Calculated properties

BHCl adsorbed on the Ir(111) surface by rev-vdW-DF2 (remark: this method missed its lab check) => formation energy relative to BH3(g), HCl(g) and H2(g) -2.54 eV